Computed values

monoclinic Ta2AsP in Pc, No. 7 / HSE06 (remark: doubtful: it includes the strain energy of another functional's geometry) / energy of mixing ΔE_mix (reference states: TaAs and TaP, both in space group I41md) 19.89 meV/atom